Computed values

r2SCAN with HSE06's shift gives melt-quenched amorphous 45.8Al₂O₃–32.1SiO₂–15.3GeO₂–6.9Y₂O₃ (mol%) (remark: a learned potential made the glass) a calculated Tauc gap of 5.440 eV and a refractive index at 633 nm of 1.679. r2SCAN+rVV10 gives melt-quenched amorphous 78Ta₂O₅–22Y₂O₃ (mol%) (remark: a learned potential made the glass) a harmonic heat capacity (100 K) of 0.133 J/(g K), a harmonic heat capacity (150 K) of 0.197 J/(g K), a harmonic heat capacity (200 K) of 0.245 J/(g K), a harmonic heat capacity (250 K) of 0.282 J/(g K), a harmonic heat capacity (300 K) of 0.309 J/(g K) and a harmonic heat capacity (400 K) of 0.346 J/(g K).